According to WC, CsCl-type cobalt aluminide has a density of states within about 0.2 eV of the Fermi level of 0.448 states/eV per atom and a mean Fermi velocity of 3.082 10⁵ m/s. According to DFT-PBEsol, the (11-20) surface of nickeline (NiAs) in P63/mmc (11.0 Å film) has a density of states within about 0.2 eV of the Fermi level of 0.635 states/eV per atom. According to DFT-PBEsol, a (11-20)-oriented WC-type niobium nitride surface in P-6m2 (slab thickness = 11.8 Å) has a density of states within about 0.2 eV of the Fermi level of 0.428 states/eV per atom. According to vdW-DF-C09, NbSTe in R3m has a density of states within about 0.2 eV of the Fermi level of 1.095 states/eV per atom and a mean Fermi velocity of 1.945 10⁵ m/s. According to DFT (r2SCAN), a (110)-oriented face-centered cubic rhodium metal surface (slab thickness = 8.0 Å) has a density of states within about 0.2 eV of the Fermi level of 1.482 states/eV per atom. At the DFT (r2SCAN) level, a (001)-oriented TaSTe surface in F-43m (slab thickness = 16.0 Å) shows a density of states within about 0.2 eV of the Fermi level of 0.506 states/eV per atom. According to DFT-PBE, the (11-20) surface of TaW2C3 in P-6m2 (8.8 Å film) has a density of states within about 0.2 eV of the Fermi level of 0.511 states/eV per atom. According to DFT-PBEsol, Nb2AlC MAX phase in P63/mmc has a density of states within about 0.2 eV of the Fermi level of 0.395 states/eV per atom. At the vdW-DF-cx level, TiHfCN in R3m shows a density of states within about 0.2 eV of the Fermi level of 0.293 states/eV per atom and a mean Fermi velocity of 6.786 10⁵ m/s. At the SCAN level, nickel disilicide (NiSi2) in Fm-3m shows a density of states within about 0.2 eV of the Fermi level of 0.276 states/eV per atom and a mean Fermi velocity of 6.691 10⁵ m/s. According to DFT-PBE, a (110)-oriented NaLiGaH2 surface in I4mm (slab thickness = 4.3 Å) has a density of states within about 0.2 eV of the Fermi level of 0.157 states/eV per atom. At the DFT-PBE level, HfZrNbS6 in Cm shows a density of states within about 0.2 eV of the Fermi level of 0.334 states/eV per atom. According to AM05, In2GaSb3 in P3m1 (remark: doubtful) has a density of states within about 0.2 eV of the Fermi level of 0.024 states/eV per atom. According to DFT (LDA), a (100)-oriented Ni2GaSb surface in Pmn21 (slab thickness = 5.4 Å) has a density of states within about 0.2 eV of the Fermi level of 0.670 states/eV per atom. At the r²SCAN+D3(BJ) level, a two-dimensional crystal of 4H-niobium diselenide in P-6m2 (layer number N = 1) shows a density of states within about 0.2 eV of the Fermi level of 0.917 states/eV per atom. According to PW91, a (010)-oriented ordered Zr0.5Ti0.5Si surface in Pmn21 (slab thickness = 13.5 Å) has a density of states within about 0.2 eV of the Fermi level of 0.559 states/eV per atom.